First-principles data

## amorphous In-Ga oxide (In:Ga = 3:1), O atom (bonded to 4 In; 2.64 Å from the defect) at interstitial H (charge -1; as H on metal; nearest metals In at 1.9 Å, In at 2.0 Å, In at 3.2 Å, In at 3.4 Å and In at 3.5 Å)
r2SCAN results
remark: not checked against measurements; a learned potential made the glass; usually not the lowest form at this charge; without the cell's charged background, about 0.2 eV higher per unit of positive charge; with the core hole its sign may differ
initial-state O 1s binding-energy shift (relative to its element's mean in the defect-free film): -0.01 eV
initial-state O 1s binding-energy shift (relative to the same atom without the defect): -0.18 eV

## amorphous Si2N2O network, one Kr atom
r2SCAN on r2SCAN+rVV10 geometries results
remark: not checked against measurements; a learned potential made the glass; in some cells counted from a lower form of the glass
barrier to diffusion (highest point of the easiest path through the glass, relative to the lowest site, median over 5 cells): 5.61 eV

## amorphous form of InGaZnO4, O atom (bonded to 1 In, 1 Ga and 1 Zn; to 2 In, 1 Ga and 1 Zn without the defect; 1.71 Å from the defect) at interstitial H (charge -1; as a hydroxyl; nearest metals Zn at 2.4 Å, Zn at 2.5 Å, Zn at 2.6 Å, In at 2.6 Å and Ga at 2.8 Å)
r2SCAN results
remark: such values missed their lab check; a learned potential made the glass; it may ionize in a larger cell; metals trap two of the electrons, and in HSE06 such forms are almost never as stable as charge +1
quadrupole coupling C_Q of ¹⁷O: 3.91 MHz
field-gradient asymmetry η: 0.86

## pristine Rh(111), Ge atom (in GeH; bonded to H, and to 3 Rh of the surface) of reacted GeH4 (split into GeH (on Rh) and 3 × H (on Rh)), adsorption density 1.01 nm⁻²
RPBE ΔSCF on r2SCAN+rVV10 geometries results
remark: not checked against measurements; a 3p hole stands in for the 3d one; other products may be lower
core-level Ge 3d5/2 binding-energy shift (relative to Ge bonded to 4 H in gaseous GeH4, after adding the adsorbate-free surface's work function): -2.86 eV

## zincblende gallium antimonide, substitutional C impurity at the Sb site (C_Sb), q = -1, without phonon-carrier scattering
HSE06 (partly with r2SCAN force constants) + T-matrix and Boltzmann transport results
remark: the same calculation in r2SCAN missed its lab check on dopants that give free carriers; the defect's scattering is probably a little low
threshold defect concentration (lowering the lattice thermal conductivity at 300 K by 10%): 1.2e+19 cm⁻³
threshold defect concentration (lowering the lattice thermal conductivity at 300 K by 50%): 1.7e+20 cm⁻³

## unimolecular decomposition WF2⁻ → F⁻ + WF in vacuum
ωB97M-V//ωB97X-D3(BJ) results
remark: not checked against measurements; a ground state's spin is unsure
dissociation energy at 0 K: 4.22 eV

## amorphous Ga-Zn oxide (Ga:Zn = 2:1), O atom (bonded to 2 Ga and 2 Zn at 1.84 to 2.15 Å), defect-free, quenched sample 2
r2SCAN results
remark: such values missed their lab check; a learned potential made the glass
quadrupole coupling C_Q of ¹⁷O: 2.83 MHz
field-gradient asymmetry η: 0.28

## amorphous SiO2 with 4.1×10¹⁴ OH/cm², reaction O-H* + CoCp2 → O-Co(C5H5)* + CpH (CoCp2 = bis(cyclopentadienyl)cobalt), A = 1.45 nm² per cell
optB88-vdW//r2SCAN+rVV10 results
remark: r2SCAN+rVV10 missed its lab check on barriers; a spin crossing wasn't calculated; one patch of a glass that a learned potential made; other bonds change too; the slab has a lower form
activation barrier (from the adsorbed state): 0.82 eV
transition-state energy (relative to the separated reactants): -0.26 eV

## CH3N/RuAl(100) (Al-terminated)
RPBE//rev-vdW-DF2 results
remark: the same calculation in rev-vdW-DF2 missed its lab check
formation energy (against CH4(g), NH3(g) and H2(g)): 1.37 eV

## NiSi(010) (Pnma, b < a and b < c) with 10.6 Cl atoms per nm² adsorbed on the clean surface, surface area of 1.13 nm² per cell
r2SCAN+rVV10 results
remark: a rebuilt layer, which a real surface needn't reach; the starting surface has a lower form
mean Bader charge before the modification (surface Si bonded to 1 Cl of the added atoms): 0.29 e
mean Bader charge after the modification (surface Si bonded to 1 Cl of the added atoms): 1.01 e
mean length of the intact back bonds to Ni, Si before the modification (surface Si bonded to 1 Cl of the added atoms): 2.366 Å
mean length of the intact back bonds to Ni, Si after the modification (surface Si bonded to 1 Cl of the added atoms): 2.308 Å

## gas-phase reaction Al(CH2CHCH2)(C2H5)2 → AlH(CH2CHCH2)(C2H5) + C2H4
PBE0-D3(BJ) results
remark: the same calculation in ωB97M-V missed its lab check on main-group barriers; a bond opens before this saddle, over an unknown barrier
activation enthalpy at 298 K (one step): 133.8 kJ/mol
activation entropy at 298 K and 1 bar (one step): -7 J/(mol K)

## diffusion of the Co self-interstitial along the Σ11 (113)[1-10] symmetric tilt grain boundary in fluorite CoSi2
RPBE results
remark: not checked against measurements; a path might leave an antisite behind; may depend on the cell's width
migration barrier (along [33-2]): 2.49 eV
migration barrier in the easiest direction minus the bulk's: -0.44 eV
migration barrier in the easiest direction minus the bulk's, plus the segregation energy: -0.37 eV

## formation of [SbF5(OH)]⁻ and H2O from [SbF4(OH)2]⁻ and HF in aqueous media
r2SCAN-D4/SMD//B3LYP-D4 with 12 explicit outer waters results
remark: not checked against measurements, and ωB97M-V/SMD's mean absolute error on binding constants is 1.8 log units
log10 of the equilibrium constant at 25 °C: -1.3

## the gas-phase reaction B(NMe2)2(OiPr) → B(NMe2)(OiPr) + NMe2
CCSD(T)//PBE0-D3(BJ) results
remark: not checked against measurements
bond dissociation enthalpy at 298 K: 453.7 kJ/mol

## 2H-WS2 (P63/mmc) with Ta on 12.5% of the W sites (2.3×10²¹ cm⁻³), bulk layered crystal, periodic array of neutral dopants, at the undoped r2SCAN+rVV10 lattice, no spin-orbit coupling
LAK on r2SCAN+rVV10 geometries results
remark: not checked against measurements
shift of the valence band edge on doping (aligned at the host's cores): 0.256 eV
spectral weight kept by the valence band edge: 93 %
share of the valence band edge on Ta: 10 %
shift of the conduction band edge on doping (aligned at the host's cores): 0.110 eV
spectral weight kept by the conduction band edge: 92 %
share of the conduction band edge on Ta: 1.9 %

## bare rutile SnO2(110), ligand transfer O* + SF4 → O-SF3* + F*, which hands F to a top Sn atom (originally bonded to 5 O), 1.29 nm² cell
ωB97M-V//r2SCAN+rVV10 results
remark: not checked against measurements; sensitive to the slab's thickness
reaction energy (from the separated reactants to the product): -2.11 eV